Computed values

[DFT-r2SCAN] tetragonal RhLa₈Ge₅ (space group I4̄): density = 6.42 g/cm³, energy above competing phases = 37 meV/atom, cohesive energy = 4.92 eV/atom, states at Fermi level = 0.40 per eV per atom
[DFT-r2SCAN] orthorhombic RhW (space group Pmma): density = 16.29 g/cm³, energy above competing phases = 55 meV/atom, cohesive energy = 6.85 eV/atom, states at Fermi level = 0.69 per eV per atom